DFT results

r²SCAN gives LaNb4O6 (P4/mmm, No. 123) (remark: has imaginary modes; without LO-TO splitting) a top optical phonon of 674 cm⁻¹.

r²SCAN gives CGaSc3 (Pm-3m, No. 221) (remark: without LO-TO splitting) a top optical phonon of 489 cm⁻¹.

r2SCAN+U gives NiSi(BO3)2 (R-3) (remark: without LO-TO splitting) a top optical phonon of 1269 cm⁻¹.

r²SCAN predicts that M-neodymium tantalate (remark: without LO-TO splitting) has a top optical phonon of 816 cm⁻¹.

r²SCAN gives AlCOSc (P63mc, No. 186) (remark: without LO-TO splitting) a top optical phonon of 829 cm⁻¹.

r²SCAN gives KO2Sc (R-3m, No. 166) (remark: without LO-TO splitting) a top optical phonon of 534 cm⁻¹.

r²SCAN predicts that B4CaS7 (Pmn21, No. 31) (remark: without LO-TO splitting) has a top optical phonon of 780 cm⁻¹.

r²SCAN predicts that AgHg2O4P (Pbam, No. 55) (remark: without LO-TO splitting) has a top optical phonon of 1034 cm⁻¹.